the gas-phase ion-pair formation e⁻ + CH2F → CH2⁺ + F⁻ + e⁻; B2GP-PLYP-D3(BJ)//ωB97X-D3(BJ) (remark: not checked against measurements); thermodynamic energy threshold E$_{thr}$ at 0 K: 11.99 eV
InGaZnO$_{4}$ (IGZO) in #10, Li$_\text{Zn}$–Sn$_\text{Ga}$, cations ordered, energetically most favourable configuration at each charge; HSE06 (remark: the pair may not be bound; the supercell may bias an open shell's anisotropy; a charge isn't stable at this strain; not checked against measurements); (+2/+1) charge transition level above the VBM at +2% biaxial strain in the (001) plane: -0.084 eV
Ga-Zn-O in the amorphous phase (Ga:Zn at. ratio 2:1), Ga atom (neighbours O at 1.79, 1.83, 1.84 and 1.91 Å; nearest metal Ga at 2.68 Å; 4.39 Å from the defect) at an O vacancy (charge +1; the missing O was bonded to 3 Ga; nearest metals Ga at 1.7 Å, Ga at 2.4 Å, Zn at 3.3 Å, Zn at 3.4 Å and Ga at 3.5 Å); HSE06 on r2SCAN geometries (remark: not checked against measurements; a learned potential made the glass; this method's Ga and In couplings were 30 to 70% too small in two measured radicals; the isotropic part lacks core polarization; this form is never the stable one in HSE06); isotropic average Tr(A)/3 of the ⁶⁹Ga hyperfine tensor: 67.2 MHz; principal value of A(⁶⁹Ga) with the smallest magnitude: 64.6 MHz; intermediate-magnitude ⁶⁹Ga A-tensor principal component: 64.7 MHz; gallium-69 principal hyperfine parameter A of largest magnitude: 72.4 MHz
bare Mo(110) slab, reaction MoCp2H2 → MoH(C5H5)2* + H* (MoCp2H2 = bis(cyclopentadienyl)dihydridomolybdenum) at a full inhibitor layer of (dimethylamino)trimethylsilane (bound by SiMe3(NMe2) → SiC5H14N* + ½ H2; 2.0 per nm²), 1.54 nm² surface unit cell, gas-phase pressure of 10 Pa; transition-state theory on optB88-vdW//r2SCAN+rVV10 (remark: not checked against measurements; from a constrained structure, not a true saddle; the inhibitors move aside, over an unknown barrier; the top may be a constrained point on the way into the layer; with estimated vibrations); log10(r$_{net}$ / s⁻¹) per site at 150 °C, competing reactions neglected: -5.2; log10(r$_{net}$ / s⁻¹) per site at 250 °C, competing reactions neglected: -4.5; log10(r$_{net}$ / s⁻¹) per site at 350 °C, competing reactions neglected: -3.9
amorphous InGaZnO_x (In/Ga/Zn molar ratio 2/1/1), O atom (neighbours Zn at 2.00 Å (which has 4 O), Zn at 2.05 Å (4 O), In at 2.06 Å (5 O), Zn at 2.11 Å (4 O)), defect-free quenched configuration #3, spectral broadening 1 eV, measured ZnO peak used as the energy calibration standard; LAK with a full core hole on r2SCAN geometries (remark: such values missed their lab check; a learned potential made the glass); oxygen K-edge photoabsorption onset (defined by σ reaching 0.25 Mb): 531.18 eV; O K-edge absorption centroid position in the 528–548 eV window: 538.15 eV; position of the only O K-edge absorption peak: 535.1 eV
(0001)-oriented LaF$_{3}$ surface, reaction La(NMe2)2* + F* + Ga(NMe2)3(g) → La(NMe2)3* + GaF(NMe2)2(g) at a top La atom (originally bonded to 9 F), 1.33 nm² surface cell; r2SCAN+rVV10 (remark: not checked against measurements; a state may be metastable); reaction energy of the ligand's uptake: 1.44 eV
CH on O/Ir(111) at an O precoverage of 7.8 atoms/nm², surface cell area 1.03 nm²; optB88-vdW//rev-vdW-DF2 (remark: the same calculation in rev-vdW-DF2 missed its lab check on clean surfaces); formation energy relative to CH$_{4}$(g) and H$_{2}$(g): 1.51 eV; change in adsorbate binding energy from the clean surface (positive = weakened, negative = strengthened): 1.03 eV
the reaction NH3* → NH2* + H* on Ni/Si-terminated NiSi(010) (axes b < a < c); harmonic transition-state theory on RPBE//rev-vdW-DF2; 200 °C forward rate constant, log10(k/s⁻¹): 7.6; 300 °C forward rate constant, log10(k/s⁻¹): 8.5; 400 °C forward rate constant, log10(k/s⁻¹): 9.1; log10 of the backward rate constant in site⁻¹ s⁻¹ at 300 °C and unit coverages: 6.1; log10 of the reactive sticking coefficient at 300 °C: -3.0
gas-phase dipolar dissociation e⁻ + Pt(C$_{2}$H$_{4}$)(CO)$_{2}$ → Pt(C$_{2}$H$_{4}$)(CO)⁻ + CO⁺ + e⁻; r2SCAN-D4//ωB97X-D3(BJ) (remark: not checked against measurements); thermodynamic energy threshold E$_{thr}$ at 0 K: 14.56 eV
bare Ru(0001) slab, 1,3-dimethylimidazol-2-ylidene adsorbed, 1.01 nm² supercell; r2SCAN+rVV10; shortest N–Ru distance between the molecule and the surface (N in the molecule, Ru in the surface): 2.07 Å; shortest C–Ru distance between the molecule and the surface (C in the molecule, Ru in the surface): 2.12 Å; maximum fractional increase in the molecule's N-C bond length upon adsorption: 7 %; Bader charge of the adsorbate: -0.50 e
SiO2 on Si3N4 (model 2), N atom (bonded to 3 Si at 1.70 to 1.78 Å; 2.5 Å from the defect's centre; 6.6 Å into the amorphous Si3N4 from the interface) at an N dangling bond (backed by two Si) (charge 0; spin moment 1 μB; 5.1 Å into the amorphous Si3N4 from the interface) in a stack; HSE06 ΔSCF (remark: atoms' shifts narrowly missed their lab check; one small model of the interface; the mean of any spin-split line); N 1s core-level shift (CLS) referenced to the same atom in the defect-free cell: -0.02 eV
reaction TaF$_{5}$(CO)(g) + e⁻ → TaF$_{4}$(CO)⁺(g) + F⁻(g) + e⁻; r2SCAN-D4//ωB97X-D3(BJ) (remark: not checked against measurements); thermodynamic energy threshold E$_{thr}$ at 0 K: 9.94 eV
wurtzite Al0.67Sc0.33N with Y on 8.33% of the cation sites, (0001) film at -3% biaxial strain, one quasi-random Al28Sc16Y4N48 cell, uniform polarization reversal through the layered hexagonal structure; r2SCAN+rVV10; V/N$_{cation}$ at the transition state: 20.29 Å^3; c/a ratio at the saddle point: 1.395; computed band gap E$_{g}$ (at the transition state): 1.40 eV
dissociation of adsorbed CH$_{3}$NC into adsorbed CH$_{2}$NC and H on Cu(111); r2SCAN+rVV10//rev-vdW-DF2 (remark: the same calculation in rev-vdW-DF2 missed its lab check); forward activation barrier from the adsorbed reactant: 1.47 eV
gas-phase dissociation Y(MeCp)2 → Y(MeCp) + MeCp; B2GP-PLYP-D3(BJ)//ωB97X-D3(BJ) (remark: not checked against measurements; a ground state's spin is unsure); D_0: 4.19 eV
α-cristobalite SiO2(101) with 4.9 single silanols per nm², Zr atom (in C9H24N3Zr; bonded to 3 N, and to 2 O of the surface) of the adsorbed product of the step O-H* + Zr(NEtMe)4 → O-Zr(NEtMe)3* + HNEtMe, coverage 0.61 per nm²; PBEsol ΔSCF on r2SCAN+rVV10 geometries (remark: its lab check passed, but had no case like this; its calibration, in a metal, may not carry over; the product may have lower forms; less sure for a transition metal in a compound); zirconium 3d5/2 ionisation energy referred to the adsorbate-free surface's vacuum level after calibration against a single measured line: 185.73 eV
oxygen-deficient Y-doped rutile TiO$_{2}$ (2 Ti-site Y and 1 O vacancy in 8 f.u.), Imm2 configuration, lowest in energy of those found, (110) film with biaxial strain η = +2%, axes in the ideal rutile setting, b ≥ a; PBEsol on r2SCAN+rVV10 geometries (remark: this method missed its lab check; for one orientation of the dopants); a-axis high-frequency permittivity ε$_{∞}$: 5.48; b-axis optical permittivity: 5.48; optical dielectric constant along the c axis: 6.02
aqueous-phase silicon–oxygen bond scission by HF in silicon oxynitride modeled as the SiF$_{3}$-OSi(NH$_{2}$)$_{3}$ cluster, 3 additional explicit H₂O, etchant at 1 mol L⁻¹, associative reaction path; ωB97M-V/C-PCM//B3LYP-D4 (remark: this method missed its lab check; the change with temperature is unreliable); log10 of the Eyring rate constant per bond (s⁻¹) at 80 °C and 1 M etchant: 6.8
breakup of adsorbed Al(N(CH$_{3}$)$_{2}$)Br into surface-bound AlBr and N(CH$_{3}$)$_{2}$ fragments on the Al/Sc-terminated (111) face of Al$_{3}$Sc; harmonic transition-state theory on RPBE//rev-vdW-DF2 (remark: no saddle was found on the path); 200 °C forward rate constant, log10(k/s⁻¹): 8.8; 300 °C forward rate constant, log10(k/s⁻¹): 9.9; 400 °C forward rate constant, log10(k/s⁻¹): 10.6; log10 of the backward rate constant in site⁻¹ s⁻¹ at 300 °C and unit coverages: 12.2
monoclinic hafnium oxide in #14, Se$_\text{O}$, lowest-energy configuration for each charge state; r2SCAN (remark: not checked against measurements); relaxation volume in charge state 0: 6.0 Å^3; slope of the defect formation energy versus biaxial strain in the (001) plane (tensile positive) for charge state 0: -347 meV/%; strain coefficient of the formation energy for uniaxial stress along [100], tension positive, charge state q = 0: -28 meV/%
incoming F atom adsorbed on Rh(111) with 9.9 AlF per nm² already on the surface, surface cell area 1.01 nm²; r2SCAN+rVV10//rev-vdW-DF2 (remark: the same calculation in rev-vdW-DF2 missed its lab check on clean surfaces; the layer rearranges into a higher form than its reference, and a lower one may exist; the slab's lower magnetic state isn't used); surface binding energy of the adsorbate, E$_{b}$ (negative if bound): -2.11 eV; change in adsorbate binding energy from the clean surface (positive = weakened, negative = strengthened): 1.63 eV
anatase TiO$_{2}$ co-doped with 1 Mg and 2 Sb on Ti sites per 8 formula units, lowest in energy of the arrangements tried, cell shape and volume relaxed; LDA (remark: the same calculation in r2SCAN+rVV10 missed its lab check; these methods wrongly put other TiO2 phases below rutile); energy difference ΔE relative to the rutile structure: 75.5 meV per formula unit
C40 vanadium disilicide; PBEsol (remark: not checked against measurements); ballistic-limit conductance per cross-sectional area, current crossing the (0001) plane: 0.450 ×10¹⁵ S/m²; ballistic-limit conductance per cross-sectional area, current crossing the (10$\bar{1}$0) plane: 0.435 ×10¹⁵ S/m²; ballistic-limit conductance per cross-sectional area, current crossing the (11$\bar{2}$0) plane: 0.440 ×10¹⁵ S/m²; ballistic-limit conductance per cross-sectional area, current crossing the (10$\bar{1}$1) plane: 0.472 ×10¹⁵ S/m²; ⟨G/A⟩ in the ballistic limit, averaged over all plane normals: 0.464 ×10¹⁵ S/m²
neutral Cd atom interacting with a neutral Pt atom in vacuum, Φ = V/V$_{C}$, with V$_{C}$ the bare-nucleus Coulomb repulsion, lowest electronic state found; scalar-relativistic r2SCAN (remark: not checked against measurements; lacks spin-orbit coupling, which matters here); φ(r = 1.1 Å): 0.00385; φ(r = 1.2 Å): 0.00272; φ(r = 1.3 Å): 0.00190; φ(r = 1.4 Å): 0.00132; φ(r = 1.5 Å): 0.000901; φ(r = 1.6 Å): 0.000599